Computed values

## amorphous indium zinc oxide with an atomic In:Zn ratio of 2:1, O atom (bonded to 2 In and 2 Zn; 3.30 Å from the defect) at an O vacancy (charge 0; the missing O was bonded to 3 In; nearest metals In at 1.3 Å, In at 1.7 Å, In at 3.4 Å, Zn at 3.5 Å and In at 3.5 Å)
LAK on r²SCAN geometries results
remark: such values missed their lab check; a learned potential made the glass; the structure isn't a minimum in HSE06; it may ionize in a larger cell; includes a lasting rearrangement of the glass
¹⁷O NMR quadrupolar coupling parameter C_Q: -2.26 MHz

## amorphous indium gallium oxide with an atomic In:Ga ratio of 1:5, O atom (bonded to 1 In and 2 Ga; 3.97 Å from the defect) at interstitial H (charge +1; as a hydroxyl; nearest metals Ga at 2.4 Å, Ga at 2.6 Å, Ga at 2.9 Å, Ga at 2.9 Å and In at 3.1 Å)
LAK on r²SCAN geometries results
remark: such values missed their lab check; a learned potential made the glass; includes a lasting rearrangement of the glass
¹⁷O NMR quadrupolar coupling parameter C_Q: 4.96 MHz

## amorphous indium gallium oxide with an atomic In:Ga ratio of 1:1, O atom (bonded to 1 In and 2 Ga; to 2 In and 2 Ga without the defect; 2.67 Å from the defect) at an O vacancy (charge 0; the missing O was bonded to 3 In and 1 Ga; nearest metals In at 1.7 Å, Ga at 1.8 Å, In at 2.2 Å, In at 2.6 Å and Ga at 3.0 Å)
LAK on r²SCAN geometries results
remark: such values missed their lab check; a learned potential made the glass; the sign means little, as η is near 1
¹⁷O NMR quadrupolar coupling parameter C_Q: 3.71 MHz

## amorphous gallium zinc oxide with an atomic Ga:Zn ratio of 1:5, O atom (neighbours Ga at 1.85 Å (which has 4 O), Ga at 1.89 Å (4 O), Zn at 2.13 Å (2 O), Zn at 2.20 Å (5 O); 3.36 Å from the defect) at an O vacancy holding one H (charge -1; as H on metal; the missing O was bonded to 1 Ga and 3 Zn; nearest metals Zn at 1.6 Å, Zn at 2.2 Å, Zn at 2.2 Å, Ga at 2.3 Å and Zn at 3.3 Å)
r2SCAN meta-GGA results
remark: such values missed their lab check; a learned potential made the glass; it may ionize in a larger cell; metals trap two of the electrons, and in HSE06 such forms are almost never as stable as charge +1; the sign means little, as η is near 1
¹⁷O NMR quadrupolar coupling parameter C_Q: 4.27 MHz
η_Q: 0.91

## amorphous In-Zn oxide (In:Zn = 1:5), O atom (bonded to 4 Zn at 1.97 to 2.16 Å), defect-free, quenched sample 4
r2SCAN meta-GGA results
remark: such values missed their lab check; a learned potential made the glass
¹⁷O NMR quadrupolar coupling parameter C_Q: -1.79 MHz
η_Q: 0.59

## amorphous indium gallium oxide with an atomic In:Ga ratio of 2:1, O atom (bonded to 2 In and 2 Ga at 1.85 to 2.23 Å), pristine structure from quench run 8
HSE06 on r²SCAN geometries results
remark: such values missed their lab check; a learned potential made the glass
¹⁷O NMR quadrupolar coupling parameter C_Q: 3.03 MHz

## amorphous 1:2:1 indium-gallium-zinc oxide, O atom (bonded to 2 Ga and 1 Zn; to 2 Ga and 2 Zn without the defect; 2.07 Å from the defect) at an O vacancy (charge +2; the missing O was bonded to 2 Ga and 1 Zn; nearest metals Zn at 2.1 Å, Ga at 2.3 Å, Ga at 2.9 Å, Ga at 3.0 Å and Zn at 3.7 Å)
LAK on r²SCAN geometries results
remark: such values missed their lab check; a learned potential made the glass
¹⁷O NMR quadrupolar coupling parameter C_Q: 5.58 MHz

## amorphous In-Zn oxide (In:Zn = 1:1), O atom (bonded to 3 In and 1 Zn; 3.37 Å from the defect) at an O vacancy holding one H (charge +1; as H on metal; the missing O was bonded to 2 In and 2 Zn; nearest metals Zn at 1.9 Å, In at 2.1 Å, Zn at 2.6 Å, In at 3.0 Å and In at 3.6 Å)
HSE06 on r²SCAN geometries results
remark: such values missed their lab check; a learned potential made the glass
¹⁷O NMR quadrupolar coupling parameter C_Q: -2.41 MHz

## amorphous In-Ga-Zn oxide (In:Ga:Zn = 5:1:6), O atom (bonded to 2 In and 1 Zn; 3.04 Å from the defect) at interstitial H (charge -1; as H on metal; nearest metals In at 1.8 Å, Ga at 2.2 Å, Zn at 2.6 Å, Zn at 2.7 Å and Ga at 2.9 Å)
LAK on r²SCAN geometries results
remark: such values missed their lab check; a learned potential made the glass; usually not the lowest form at this charge; the sign means little, as η is near 1
¹⁷O NMR quadrupolar coupling parameter C_Q: 3.50 MHz

## amorphous indium zinc oxide with an atomic In:Zn ratio of 1:3, O atom (bonded to 1 In and 3 Zn; to 1 In and 2 Zn without the defect; 2.68 Å from the defect) at an O vacancy with one H 2.5 Å away (charge -1; as H on metal; the missing O was bonded to 1 In and 3 Zn; the metals nearest to the vacant site are Zn at 1.5 Å, Zn at 1.7 Å, In at 2.1 Å, Zn at 2.1 Å and Zn at 3.1 Å)
LAK on r²SCAN geometries results
remark: such values missed their lab check; a learned potential made the glass; it may ionize in a larger cell; metals trap two of the electrons, and in HSE06 such forms are almost never as stable as charge +1; the sign means little, as η is near 1
¹⁷O NMR quadrupolar coupling parameter C_Q: 3.11 MHz

## amorphous gallium zinc oxide with an atomic Ga:Zn ratio of 2:1, O atom (bonded to 3 Ga and 1 Zn at 1.89 to 2.08 Å), pristine structure from quench run 5
HSE06 on r²SCAN geometries results
remark: such values missed their lab check; a learned potential made the glass
¹⁷O NMR quadrupolar coupling parameter C_Q: -1.85 MHz

## amorphous 2:1:3 indium-gallium-zinc oxide, O atom (bonded to 3 In and 1 Zn; 3.22 Å from the defect) at an O vacancy holding one H (charge -1; as H on metal; the missing O was bonded to 2 In, 1 Ga and 1 Zn; nearest metals In at 2.0 Å, In at 2.2 Å, Zn at 2.5 Å, Ga at 3.0 Å and Zn at 3.1 Å)
r2SCAN meta-GGA results
remark: such values missed their lab check; a learned potential made the glass; metals trap two of the electrons, and in HSE06 such forms are almost never as stable as charge +1
¹⁷O NMR quadrupolar coupling parameter C_Q: 2.62 MHz
η_Q: 0.46

## amorphous 4:1:1 indium-gallium-zinc oxide, O atom (bonded to 2 In and 1 Ga at 1.79 to 2.14 Å), pristine structure from quench run 6
HSE06 on r²SCAN geometries results
remark: such values missed their lab check; a learned potential made the glass
¹⁷O NMR quadrupolar coupling parameter C_Q: 5.51 MHz

## amorphous form of Ga2O3, O atom (bonded to 3 Ga; 3.72 Å from the defect) at interstitial H (charge +1; as a hydroxyl; nearest metals Ga at 2.4 Å, Ga at 2.7 Å, Ga at 3.1 Å, Ga at 3.3 Å and Ga at 3.3 Å)
r2SCAN meta-GGA results
remark: such values missed their lab check; a learned potential made the glass
¹⁷O NMR quadrupolar coupling parameter C_Q: 5.42 MHz
η_Q: 0.50

## amorphous Ga-Zn oxide (Ga:Zn = 1:2), O atom (bonded to 1 Ga and 3 Zn at 1.85 to 2.10 Å) (the 2nd highest in coupling of 3 such), defect-free, quenched sample 7
HSE06 on r²SCAN geometries results
remark: such values missed their lab check; a learned potential made the glass; the sign means little, as η is near 1
¹⁷O NMR quadrupolar coupling parameter C_Q: -2.19 MHz

## amorphous 3:2:1 indium-gallium-zinc oxide, O atom (bonded to 3 In and 1 Ga; 3.55 Å from the defect) at an O vacancy with two H 2.1 and 4.1 Å away (charge +2; as one H on metal and a hydroxyl; the missing O was bonded to 1 In and 2 Ga; the metals nearest to the vacant site are Ga at 2.4 Å, In at 2.5 Å, Ga at 2.6 Å, In at 3.2 Å and In at 3.3 Å)
LAK on r²SCAN geometries results
remark: such values missed their lab check; a learned potential made the glass
¹⁷O NMR quadrupolar coupling parameter C_Q: 2.80 MHz